First-principles data

DFT-r2SCAN gives a Fe-on-Sc substitution (Fe(Sc)) in ScAl2N3 (#186) (substituted fraction x = 1/6) a calculated largest gap near EF of 1.639 eV and a calculated E_gap (HOMO-LUMO) of 1.639 eV.
DFT-PBE predicts that a neutral O vacancy (V(O)) (site 1 of 2) in potassium tantalate (#123) (-1% biaxial strain in the (001) plane, 30-atom supercell) (remark: doubtful: the moment doesn't fit the electron count, so bands are partly filled on this k-mesh) has a net spin magnetisation per cell of 1.186 μ_B and a largest on-site spin moment of 0.071 μ_B.
DFT-PBE predicts that the (110) surface of Sc2Ta2GaAs (F222) (6.8 Å film) has a specific surface energy of 1.79 J/m^2.
DFT (LDA) gives a Hf-on-Nb substitution (Hf(Nb)) in Nb2W2Mo (#139) (10% Hf-doped) an a of 3.173 angstrom, a c lattice constant of 15.97 angstrom, an average distance from the dopant site to its 8 nearest neighbors of 2.791 angstrom and a relative change in volume per atom of 0.511 %.